Crystal; Space group; Case; Theory; Remark; Result
RuCoAg₂Al₆; P3m1; (101̄0) biaxial strain, ε = -3.6%; r2SCAN+rVV10+SOC; -; "DOS near EF (about ±0.2 eV) 0.338 states/eV per atom; strain energy 34.63 meV/atom; average in-plane stress (tensile positive) -10.13 GPa"
Nb4Re; I4/m; -; DFT (r2SCAN); -; DOS near EF (about ±0.2 eV) 0.810 states/eV per atom
WPt₅; P4/mmm; -; WC; -; DOS near EF (about ±0.2 eV) 1.217 states/eV per atom
Hg₃RbNa₂BiAs; P3m1; -; DFT (r2SCAN); -; DOS near EF (about ±0.2 eV) 0.335 states/eV per atom
VTaMoMn; P4₂/mmc; -; DFT (PBEsol); -; DOS near EF (about ±0.2 eV) 0.665 states/eV per atom
Cu₅WSi₄; P4/mmm; -; r2SCAN+rVV10; doubtful; DOS near EF (about ±0.2 eV) 0.431 states/eV per atom
Sr₄AuIn₃; Pmm2; -; SCAN+rVV10; -; DOS near EF (about ±0.2 eV) 0.653 states/eV per atom
BaRhIrSn₂; P4/nmm; -; DFT (r2SCAN); doubtful: the k-mesh, or the interpolation on it, may be too coarse; DOS near EF (about ±0.2 eV) 0.617 states/eV per atom
WMo₅; P3̄m1; -; AM05; -; DOS near EF (about ±0.2 eV) 0.627 states/eV per atom
Nb₂MoRu; P4/mmm; -; DFT (PBEsol); -; "DOS near EF (about ±0.2 eV) 0.498 states/eV per atom; mean carrier speed at the Fermi energy 3.749 10⁵ m/s"
TlErS₂; P6₃/mmc; -; hybrid DFT (HSE06); -; "DOS near EF (about ±0.2 eV) 0.830 states/eV per atom; near-EF spin polarization -94.72 %; maximum atom-resolved spin moment 2.829 μ_B"
W₂Co₃PtNi₂; Pmm2; -; hybrid DFT (HSE06); -; DOS near EF (about ±0.2 eV) 0.440 states/eV per atom
Ni₂AgCu₂In; P6̄m2; -; DFT (r2SCAN); -; DOS near EF (about ±0.2 eV) 0.491 states/eV per atom
Ir₃Cu₂Zn₃; Immm; in the Ni₃Cu₂Zn₃ lattice; DFT (r2SCAN); -; DOS near EF (about ±0.2 eV) 0.627 states/eV per atom
B₄N₂AsSb; P4̄m2; -; hybrid DFT (HSE06); -; DOS near EF (about ±0.2 eV) 0.064 states/eV per atom
Co₅Pd₃; R3m; -; r2SCAN+rVV10; -; "DOS near EF (about ±0.2 eV) 0.841 states/eV per atom; near-EF spin polarization -66.67 %; maximum atom-resolved spin moment 2.162 μ_B"